DFT results

Compound; Symmetry; Case; Theory; Remark; Result
RuBaP; P4/nmm; -; MACE-MPA-0 (machine-learned potential); -; "arithmetic mean of the Voigt and Reuss shear moduli 16.99 GPa; modulus of elasticity (Hill average) 43.85 GPa; C11 117.3 GPa; C12 40.93 GPa; C13 9.41 GPa; C33 32.57 GPa"
ZnCd3S2Se2; R3m; -; HISS; -; mean atomic volume 25.3 Å³/atom
BiMgAu; P3m1; -; r²SCAN; -; C44 -0.55 GPa
AlBN2; P3m1; -; HSEsol; -; calculated lowest direct bandgap 6.445 eV
SnNiAuIn; P3m1; -; MACE-MPA-0 (machine-learned potential); -; bulk elastic modulus 83 GPa
Zr2HfS6; P-31m; -; rVV10; -; E_f -1.70 eV/atom
SrH2SnO2BrCl; Cm; -; GGA-PBEsol; without LO-TO splitting; highest Γ-point phonon frequency 3578 cm^-1
TaCsF3; Pm-3m; -; r²SCAN+D3(BJ); -; mean atomic volume 16.3 Å³/atom
Rb2TeO4 (rubidium tellurate); I4/mmm; -; r²SCAN; -; harmonic average of the effective mass of holes over crystal directions 2.355 m0
RhAlMo2; I4/mmm; -; HSE; -; E_f -0.39 eV/atom
K3FrBr4; Cmmm; -; PET-MAD-S 1.6 (machine-learned potential); -; bulk elastic modulus 12 GPa
TaHfVC3; Imm2; -; GGA-PBEsol; -; bulk elastic modulus 296 GPa
InHgBi2Sb2; Pm; -; HSE12; -; mean atomic volume 30.6 Å³/atom
Mg3CaC6; Pm; -; PBEsol+D3(BJ); -; harmonic average of the effective mass of holes over crystal directions 1.417 m0
PbHfGe2O8; Cmmm; -; GGA-PBEsol; -; mean atomic volume 11.3 Å³/atom
PbLi2Se3; Imm2; -; LDA; -; average electron effective mass 0.25 m0
Pt7Ni; Fm-3m; -; HSE; doubtful; magnetic moment 0.53 μB/atom
AlZn2Cu4; I4/mmm; -; GGA-PBEsol; -; E_f -0.01 eV/atom
Zn2NiCo; P4/mmm; -; HSE; -; "DOS within ~0.2 eV of EF 0.254 states/eV per atom; spin polarization near the Fermi level -17.29 %; maximum local spin moment 1.882 Bohr magnetons"
HgCd4Se5; R3m; -; r²SCAN; -; average electron effective mass 0.06 m0
ZrTi2VGe2; P4mm; -; GGA-PBEsol; -; "lowest optical-branch frequency at the BZ center (negative for an imaginary mode) 105.4 cm^-1; basal-plane ρe-ph at 300 K 37.01 uOhm cm; e-ph resistivity at 300 K (I ∥ c) 95.56 uOhm cm; λep 0.459; electron mean free path (EMFP) at 300 K 2.846 nm"
Al2GaScN4; Cmmm; biaxially strained by +2% in the (100) plane, cell otherwise fixed; PET-OMat-S (machine-learned potential); -; "E_strain 13.02 meV/atom; average in-plane stress (σxx + σyy)/2 (tensile > 0) 10.38 GPa"
RhAs2 (rhodium diarsenide); P2_1/c; -; r²SCAN; -; mean atomic volume 17.5 Å³/atom
HgCd3S2Se2; R3m; -; r²SCAN+D3(BJ)-ATM; -; calculated lowest direct bandgap 0.524 eV
InMg2SbN4; Pmn2_1; -; r²SCAN; -; static dielectric constant 9.5
VAlGaInAs4; Pm; uniaxially strained by +2.4% along [100], zero transverse strain; GGA-PBEsol; -; magnetic moment 0.25 μB/atom
GaB3N4; P-43m; -; RPA@r²SCAN; -; formation energy referenced to the F-43m phases of BN and GaN 353.4 meV/atom
Mg2SiGeO6; C2/m; -; PET-MAD-S 1.6 (machine-learned potential); -; mean atomic volume 8.6 Å³/atom
PbGe3; R-3m; using the SnGe3 cell parameters; r²SCAN; -; "nearest-neighbor distance averaged over all atoms 2.471 Å; average nearest-neighbor distance at the 4-coordinate Pb site 2.692 Å"
V2O; P-3m1; -; HSE; -; mean atomic volume 10.2 Å³/atom
AlB2N3; Imm2; -; HSE; -; calculated bandgap energy 4.49 eV
Cd3ZnTe2S2; Pmm2; -; HSE; -; mean separation ⟨d⟩ between tellurium and its 4 closest neighbors 2.759 Å